DFT results

At the HSE06 level, CuMn<sub>2</sub>InS<sub>4</sub> in I-42m shows a conduction-band effective mass of 0.29 m₀.

According to PET-OMat-S (machine-learned potential), La<sub>2</sub>TeS in R-3m has a bulk elastic modulus of 62 GPa.

According to r2SCAN, ZnIrCl<sub>6</sub> in R-3 has a formation energy from the elements of -0.79 eV/atom.

At the PET-OMat-S (machine-learned potential) level, WPt<sub>4</sub>Ag<sub>3</sub> in I4/mmm shows a VRH shear modulus G of 59.13 GPa, an isotropic Young's modulus in the Voigt–Reuss–Hill (VRH) scheme of 159.0 GPa, a c<sub>11</sub> of 228.5 GPa, a c<sub>12</sub> of 146.2 GPa, a c<sub>13</sub> of 140.8 GPa and a c<sub>33</sub> of 221.2 GPa.